S/2H-WS2 (adatom on a free-standing monolayer, ε_xx = ε_yy = +4%); rev-vdW-DF2 (remark: not checked against measurements); formation energy when neutral (from α-S) 1.13 eV; formation energy when neutral (W-rich) 2.30 eV; formation energy when neutral (S-rich) 1.13 eV
bare (100) face of TiN, surface Ti atom (bonded to 5 N, and to 2 C of the adsorbate; 0.3 Å above the adsorbate-free surface's top heavy atom) beside intact adsorbed tricarbonyl(2,3-dimethylbutadiene)ruthenium, coverage 0.86 per nm²; r2SCAN ΔSCF on r2SCAN+rVV10 geometries (remark: its lab check passed, but had no case like this; its calibration, in a metal, may not carry over); core-level Ti 2p3/2 binding energy (from the Fermi level, calibrated to one measured line) 454.89 eV
rock salt Ga0.75Sc0.25N with Gd on 8.33% of the cation sites, stress-free, one quasi-random Ga32Sc12Gd4N48 cell; r2SCAN+rVV10 (remark: not checked against measurements); lattice constant a 4.385 Å
*Mo(NH)Cl3 → *MoCl3 + *NH on β-Mo2N(001) (Mo/N-terminated); RPBE//rev-vdW-DF2 (remark: the program warned about an electronic state; a much lower path may exist); activation barrier from the adsorbed reactant 1.41 eV
monoclinic HfO2, complex formed by a La substitutional on Hf and a H interstitial defect, charge +1, spin 1/2, about C1 symmetry, nucleus: Hf with 7 O at 2.02 to 2.47 Å, 2.05 Å from the atom with the most spin; PBEsol on HSE06 geometries; net spin on the atom (in its Voronoi cell) -0.009 electrons
amorphous In-Zn oxide (In:Zn = 1:1), O atom (bonded to 3 In and 1 Zn at 1.96 to 2.54 Å), defect-free, quenched sample 1; HSE06 on r2SCAN geometries (remark: such values missed their lab check; a learned potential made the glass); quadrupole coupling C_Q of ¹⁷O 2.77 MHz
wurtzite CdS in P63mc, Si on S's site; r2SCAN+rVV10; Bader charge of the Si atom (defect charge +4) 1.24 e; Bader charge of the Si atom (defect charge +2) 0.87 e; Bader charge of the Si atom (defect charge +1) 0.36 e; Bader charge of the Si atom (defect charge -1) -0.29 e
Si in Fd-3m, (111) coherent twin boundary, with 10×10²⁰ free electrons per cm³; LDA on r2SCAN geometries (remark: not checked against measurements); fault energy 20.5 mJ/m²
amorphous oxide with a metal composition of In:Ga:Zn = 2:1:1, O atom (bonded to 2 In, 1 Ga and 1 Zn; 3.97 Å from the defect) at an O vacancy holding one H (charge -1; as H on metal; the missing O was bonded to 1 In and 2 Ga; nearest metals Ga at 1.9 Å, In at 2.0 Å, Ga at 2.7 Å, Zn at 3.1 Å and Zn at 3.3 Å); LAK on r2SCAN geometries (remark: such values missed their lab check; a learned potential made the glass; it may ionize in a larger cell; metals trap two of the electrons, and in HSE06 such forms are almost never as stable as charge +1); quadrupole coupling C_Q of ¹⁷O 1.73 MHz
S_Al defect in the topmost plane of the Al-terminated (110) surface of Al3Ti; r2SCAN+rVV10 on rescaled rev-vdW-DF2 geometries (remark: the same calculation in rev-vdW-DF2 missed its lab check on pure metals; reference state: not fully relaxed); segregation energy (from the like site 5.4 Å deep, negative if this site is favored) -1.40 eV
beta-Si3N4, complex formed by a C substitutional on N and a H interstitial defect, in its lowest form at each charge; DFT (r2SCAN) (remark: the pair may not be bound; not checked against measurements); transition level above valence band (0/-2) 3.95 eV; pressure coefficient of the transition level's height above the valence band (0/-2) 12 meV/GPa; pressure coefficient of the transition level's depth below the conduction band (0/-2) 2 meV/GPa
the gas-phase dissociative ionization e⁻ + WH2F2 → WHF2 + H⁺ + 2 e⁻; PBE0-D3(BJ)//ωB97X-D3(BJ) (remark: not checked against measurements; a ground state's spin is unsure); thermochemical threshold energy at 0 K 16.51 eV
gaseous SiF3I, name: trifluoroiodosilane; r2SCAN-D4//ωB97X-D3(BJ) (remark: this method's mean absolute error is over its lab check's limit); vertical ionization energy 10.70 eV
low-density a-InGaZnO4 (ρ = 5.53 g/cm³), H atom (of a hydroxyl; nearest O at 0.965 and 2.54 Å; its O has In at 2.19 Å (which has 6 O), In at 2.20 Å (6 O)) at interstitial H (charge +1; as a hydroxyl; nearest metals In at 2.7 Å, In at 2.7 Å, Ga at 2.9 Å, In at 3.6 Å and Ga at 4.0 Å); DFT (r2SCAN) (remark: such values missed their lab check, which had only other elements; a learned potential made the glass); quadrupole coupling C_Q of ²H 0.307 MHz; field-gradient asymmetry η 0.04
V_O + N near the interface of a-Al2O3 on a-SiO2, 0.6 Å into the amorphous Al2O3 from interface 1; hybrid DFT (HSE06) (remark: one site in one model); net spin moment (charge state +2) 1 μB; length of the N atom's shortest bond, to O (charge state +2) 1.318 Å; intrinsic atomic orbital (IAO) charge of the N atom (charge state +2) -0.35 e; largest Hirshfeld spin of one atom, on N (charge state +2) 0.53 μB
graphite(0001), one impact of a neutral 36 eV Ar atom, incident along the normal, on a line that passes 0.70 Å from C at the top and 0.72 Å from C at the top, slab at 0 K, at the moment of the greatest force on the projectile; RPBE on r2SCAN geometries (remark: not checked against measurements; one trajectory, not a mean); potential energy (relative to the slab at rest and the projectile far away) 17.05 eV
4H-SiC, Zr substitutional on C, 4H polytype, quasi-cubic (k) C site, charge +2, Zr relaxed off the site, no free-carrier scattering, 1e20 defects/cm³; HSE06 (partly with r2SCAN force constants) + T-matrix and Boltzmann transport (remark: the same calculation in r2SCAN missed its lab check on dopants that give free carriers; the defect's scattering is probably a little low; from a small supercell, whose images affect the defect strongly); mean phonon-defect scattering rate from the force-constant change alone (2 THz) 0.58 ns⁻¹; mean phonon-defect scattering rate from the force-constant change alone (3 THz) 3.8 ns⁻¹; mean phonon-defect scattering rate from the force-constant change alone (4 THz) 24 ns⁻¹; mean phonon-defect scattering rate from the force-constant change alone (6 THz) 140 ns⁻¹; mean phonon-defect scattering rate from the force-constant change alone (8 THz) 190 ns⁻¹; mean phonon-defect scattering rate from the force-constant change alone (12 THz) 240 ns⁻¹
process e⁻ + V(SH)3 → V(SH)2⁻ + SH (DEA, gas phase); CCSD(T)//ωB97X-D3(BJ) (remark: not checked against measurements; some of this molecule's thresholds have a large triples correction); thermochemical threshold energy at 0 K 1.39 eV
reaction Ru(dmbd)(CO)3* → Ru(CO)3* + dmbd* on Ru(0001) precovered with 7.5 H per nm², 1.59 nm² cell, dmbd: 2,3-dimethylbutadiene; harmonic transition-state theory on optB88-vdW//rev-vdW-DF2 (remark: the same calculation in rev-vdW-DF2 missed its lab check on clean surfaces' barriers; a ligand is bound by another atom than usual; DFT didn't follow the whole path; may be too fast, as any rise to the separated fragments isn't counted); log10 of the forward rate constant in s⁻¹ (200 °C) -0.8; log10 of the forward rate constant in s⁻¹ (300 °C) 1.7; log10 of the forward rate constant in s⁻¹ (400 °C) 3.5
amorphous oxide with a metal composition of In:Ga:Zn = 4:1:1, Ga atom (bonded to 4 O; to 5 O without the defect; 2.85 Å from the defect) at an O vacancy (charge 0; the missing O was bonded to 2 In and 1 Ga; nearest metals In at 1.6 Å, In at 1.8 Å, Ga at 2.8 Å, In at 3.2 Å and In at 3.9 Å); HSE06 on r2SCAN geometries (remark: such values missed their lab check; a learned potential made the glass; includes a lasting rearrangement of the glass); quadrupole coupling C_Q of ⁷¹Ga 27.1 MHz
gaseous Ta(tBu)Cl4, name: (tert-butyl)tetrachlorotantalum; B2GP-PLYP-D3(BJ)//ωB97X-D3(BJ) (remark: not checked against measurements); vertical ionization energy 9.95 eV; adiabatic ionization energy 8.14 eV; vertical electron affinity 1.79 eV; adiabatic electron affinity 2.08 eV; anion vertical detachment energy 2.32 eV
the aqueous reaction HCl + SiF2(OSiH3)2 → SiF2Cl(OSiH3) + SiH3(OH), undissociated molecules at 1 mol/L in pure water, no explicit solvent; ωB97M-V/SMD//B3LYP-D4 (remark: checked against only a few measurements); Gibbs energy of reaction at 25 °C 29.8 kJ/mol; electronic energy of reaction 27.8 kJ/mol
OH-terminated amorphous Al2O3 (7.2 OH nm⁻²), reaction O-H* + MoOCl4 → O-MoOCl3* + HCl at a full inhibitor layer of bis(dimethylamino)dimethylsilane (bound by SiMe2(NMe2)2 + H* → SiC4H12N* + C2H7N; 1.8 per nm²), 1.11 nm² cell; HSE06-D3(BJ)//r2SCAN+rVV10 (remark: not checked against measurements; from a constrained structure, not a true saddle; one patch of a glass that a learned potential made; the products lie above the transition state; the slab has a lower form); transition-state energy (relative to the separated reactants) -0.96 eV; shift of the transition-state energy by the inhibitor (inhibited less uninhibited surface, each at its best site) 0.42 eV
an extra Co atom in organosilicate glass (SiCOH) with one methyl group to each Si, Fermi level at mid-gap; HSE06 on r2SCAN geometries (remark: not checked against measurements; the glass is a bond-switching model; a higher charge may be more stable); most stable charge state 1 e